Simulation summary

Mg3HfTi2N6 [C2/m], (010) surface, 13.8 Å film by PBEsol -> E_surf 2.54 J/m2
tetragonal Pt8Ir(001) [I4/mmm, No. 139], 7.8 Å film by r2SCAN -> average DOS within approximately ±0.2 eV of the Fermi level 1.518 states/eV per atom
Hf2NiGeSi [C2/m], (010) surface, 3.9 Å film by r2SCAN -> average DOS within approximately ±0.2 eV of the Fermi level 0.619 states/eV per atom
tetragonal SnIn2ZnSb4(100) [I-42m, No. 121], 12.8 Å film by r2SCAN -> EA 4.52 eV
tetragonal NbYSi(100) [I4/mmm, No. 139], 7.9 Å film by r2SCAN -> average distance from each atom to its closest neighbor 2.747 angstrom, distance between the top and bottom atomic planes of the slab 6.028 angstrom, shortest nearest-neighbor distance 2.637 angstrom
orthorhombic CrGe2 [Pnma, No. 62] by r2SCAN -> average volume per atom 14.2 Å^3/atom
Nb6NiCu [I4/mmm], (100) surface, 4.6 Å film by r2SCAN -> work function φ 4.37 eV
BaBiSbB2O7 [R3] by PBEsol+D3(BJ) (remark: doubtful: the cell and its end members may not have kept one structure) -> energy of mixing ΔE_mix (reference states: BaSb2B2O7 and BaBi2B2O7, both in space group R32) 1.428 meV per atom
MnRh2Al [Fm-3m], (110) surface, 4.2 Å film by r2SCAN+rVV10 -> average DOS within approximately ±0.2 eV of the Fermi level 0.690 states/eV per atom, maximum local spin moment 4.142 μ_B
tetragonal ZnBa2(110) [I4/mmm, No. 139], 8.6 Å film by LDA -> average DOS within approximately ±0.2 eV of the Fermi level 1.041 states/eV per atom
triclinic ZrHf2S4Se2 [P1, No. 1], scandium dopant on a zirconium site, 1 in 4 by r2SCAN+D3(BJ)-ATM -> substitution energy E_sub 0.38 eV
Sr2CuGa [R3m] by WC -> average DOS within approximately ±0.2 eV of the Fermi level 0.734 states/eV per atom, mean Fermi speed 3.238 10⁵ m/s
orthorhombic Rh5Nb [Cmmm, No. 65] by PBEsol -> lowest zone-center optical phonon frequency (negative if imaginary) 152.8 cm-1
Mn5Si3-type pentatitanium trisilicide, yttrium dopant on a titanium site (8-fold site), 1 in 20 by PBEsol -> substitution energy E_sub 2.35 eV
1T-niobium disulfide, bismuth dopant on a sulfur site, 1 in 18 by r2SCAN+rVV10 -> average DOS within approximately ±0.4 eV of the Fermi level 0.457 states/eV per atom
monoclinic Sb3AsSe8 [Cm, No. 8] by HSE06+D3(BJ) (remark: doubtful: it includes the strain energy of another functional's geometry) -> energy of mixing ΔE_mix (reference states: AsSe2 and SbSe2, both in space group C2/m) 8.935 meV per atom
MnFe2Ni3 [C2/m], (100) surface, 11.1 Å film by LDA (remark: doubtful: it includes the strain energy of another functional's geometry) -> E_surf 3.04 J/m2
Sc5Ru4Au [P4/mmm] by r2SCAN+SOC -> average DOS within approximately ±0.2 eV of the Fermi level 0.526 states/eV per atom
Cu (copper) by PBEsol+D3(BJ) -> average DOS within approximately ±0.4 eV of the Fermi level 0.285 states/eV per atom
monoclinic GaIn5Se3S3 [Cm, No. 8], two-dimensional (2D) nanosheet, 2 layers by rev-vdW-DF2 (remark: doubtful) -> hole effective mass (harmonic mean over directions) 3.067 m0
tetragonal Au6CuPd [I4/mmm, No. 139] by LDA -> average DOS within approximately ±0.4 eV of the Fermi level 0.347 states/eV per atom
trigonal ordered AlAs0.125Sb0.875 [P3m1, No. 156], cadmium dopant on an aluminum site (site 6 of 8), 1 in 32 by r2SCAN (remark: doubtful: the moment doesn't fit the electron count, so bands are partly filled on this k-mesh) -> net spin magnetic moment per cell 0.555 μ_B, maximum local spin moment 0.076 μ_B
MgMnRhPt, (110) film, about 9 Å thick, with Zn for the outermost Mg by r2SCAN -> work function φ 4.63 eV
orthorhombic ZnSnN2 [Pna21], (100) surface, 8.8 Å film by PBEsol -> E_surf 1.55 J/m2